Formula, Space group, System, Method, "Sommerfeld coefficient γ (r2SCAN, SOC-corrected where applicable) [mJ/(mol K²)]"
LiSc2O3, I4/mmm, spin-orbit: if heavy, r2SCAN with the coupling to phonons, 4.65